DFT results

According to HSE, Ba$_2$F$_2$O$_2$ (C2/m, #12) has a calculated smallest valence-to-conduction band separation at the same k-point of 5.03 eV and a bandgap calculated with spin–orbit coupling (SOC) of 5.03 eV.